## InGaZnO4 in P2/m, #10, V_Zn-N_O, S = 1/2 center in charge state -2 on the O site (2 Ga + 2 Zn, d_avg = 2.03 Å), symmetry close to Cs, host with ordered rows of Ga and Zn
HSE06 results
total spin population on the Ga atoms: -0.01 electrons
total spin population on the In atoms: 0.00 electrons
total spin population on the N atoms: 0.91 electrons
total spin population on the O atoms: 0.10 electrons
total spin population on the Zn atoms: 0.00 electrons

## wurtzite GaN in P6_3mc, #186, Ga_N defect, q = 0, S = 1, approx. C3v
HSE06 results
total spin population on the Ga atoms: 1.34 electrons
total spin population on the N atoms: 0.65 electrons

## β-Ga2O3, O_i-O_i, charge state +1, total spin 1/2, approximate point group C1
HSE06 results
remark: this charge is never the stable one
total spin population on the Ga atoms: -0.01 electrons
total spin population on the O atoms: 1.01 electrons